Computed values

Sc5Pt2Te2 (Cmce) by r²SCAN => states at the Fermi level 0.61 per eV per atom
Ag1 Al2 Sc1 (Pnma, orthorhombic) by r²SCAN => states at the Fermi level 0.13 per eV per atom
Cl12 Fe3 K1 (R3c, rhombohedral) by r2SCAN+U+rVV10 => states at the Fermi level 0.35 per eV per atom
Mg2InN (P63/mmc) by r²SCAN => states at the Fermi level 0.26 per eV per atom
Pd3 Rh1 Te8 (C2/m, monoclinic) by r2SCAN+rVV10 => states at the Fermi level 0.33 per eV per atom
Ni1 Sb7 Zr3 (Pnma, orthorhombic) by r²SCAN => states at the Fermi level 0.27 per eV per atom
Al1 Ca2 Pd2 Zn1 (Ibam, orthorhombic) by r²SCAN => states at the Fermi level 0.51 per eV per atom
Ni2 Se3 (R-3c, rhombohedral) by r²SCAN => states at the Fermi level 0.49 per eV per atom
LaFe2Al9 (I41/amd) by r²SCAN => states at the Fermi level 0.47 per eV per atom
In5 Pt1 Zr1 (P4/mmm, tetragonal) by r²SCAN => states at the Fermi level 0.40 per eV per atom
Au1 Co6 Y12 (Im-3, cubic) by r²SCAN => states at the Fermi level 0.84 per eV per atom
Ca1 La1 Ni2 (Amm2, orthorhombic) by r²SCAN => states at the Fermi level 0.71 per eV per atom
Mg8 Mn1 (I4/mmm, tetragonal) by r²SCAN => states at the Fermi level 0.47 per eV per atom
Bi2 Fe1 Ho6 (P-62m, hexagonal) by r2SCAN+rVV10 => states at the Fermi level 0.69 per eV per atom
Fe5 Mn1 Ta6 (Immm, orthorhombic) by r²SCAN => states at the Fermi level 0.67 per eV per atom
Ag2 Au1 Ca4 Zn1 (R-3m, rhombohedral) by r²SCAN => states at the Fermi level 0.75 per eV per atom